DFT results

According to DFT-PBEsol, a neutral Ta vacancy (VTa) in MoWTaP₃ (space group P3m1) (24-atom supercell) has a mean outward relaxation of the nearest neighbours around the defect of -0.057 Å and a max. displacement of host atoms of 0.073 Å.
According to DFT-PBEsol, a neutral O vacancy (next to 4 Mg and 2 Mn) in LiMg6MnO8 (space group P4/mmm) (32-atom cell) has a mean outward relaxation of the nearest neighbours around the defect of 0.022 Å and a max. displacement of host atoms of 0.061 Å.
According to DFT-r2SCAN, a neutral In vacancy (site 2 of 5) in In5AlAs6 (space group P1) (36-atom cell) has a mean outward relaxation of the nearest neighbours around the defect of -0.292 Å and a max. displacement of host atoms of 0.378 Å.
According to DFT-PBE, a neutral Ga-on-P antisite (site 1 of 2) in Ga4P3As (space group Amm2) (32-atom cell) has a mean outward relaxation of the nearest neighbours around the defect of 0.066 Å and a max. displacement of host atoms of 0.092 Å.
According to DFT-PBE, a neutral N vacancy (VN) (site 2 of 2) in δ-MoN (space group P6₃mc) (32-atom supercell) has a mean outward relaxation of the nearest neighbours around the defect of 0.025 Å and a max. displacement of host atoms of 0.092 Å.
At the rev-vdW-DF2 level, a neutral B vacancy (VB) (site 1 of 2) in BN (space group P-6m2) (36-atom supercell) shows a mean outward relaxation of the nearest neighbours around the defect of 0.089 Å and a max. displacement of host atoms of 0.089 Å.
At the DFT (LDA) level, a neutral Cs vacancy (VCs) in CsCl (space group Cmmm) (32-atom supercell at -3% (110) epitaxial strain) shows a mean outward relaxation of the nearest neighbours around the defect of -0.027 Å and a max. displacement of host atoms of 0.180 Å.
At the PBE+D3(BJ) level, a neutral Pt vacancy (VPt) in Janus PtSSe (27-atom supercell) shows a mean outward relaxation of the nearest neighbours around the defect of 0.131 Å and a max. displacement of host atoms of 0.469 Å.